Calculated properties

Co [Fm-3m] / LDA (remark: doubtful) / electronic density of states near the Fermi level (within about 0.4 eV): 2.271 states/eV per atom